Formula	Symmetry	System	Theory	Result
SnAuNi$_2$	I4/mmm	-	PET-OMat-S (machine-learned potential)	cell volume per atom 15 Å3/atom
AgBSe2	Cc	at 8 GPa	r2SCAN	crystal density 6.702 g cm⁻³; average distance from each atom to its closest neighbor 2.143 angstrom; shortest Ag nearest-neighbour distance 2.639 angstrom; longest Ag bond length in the first coordination shell 2.734 angstrom; dilatation ΔV/V -26.48 %
GaTlCdSe$_2$Te$_2$	C2	-	MACE-MPA-0 (machine-learned potential)	Voigt–Reuss–Hill shear modulus 11.83 GPa; Young's modulus (Voigt–Reuss–Hill average) 30.52 GPa; ν$_{VRH}$ 0.290; polycrystalline P-wave velocity 2.645 km s⁻¹; polycrystalline shear wave velocity 1.438 km s⁻¹; Debye temperature from elastic constants 148.7 K
LiBSnO$_4$	I$\bar{4}$	-	QSGW	computed energy band gap 6.8 eV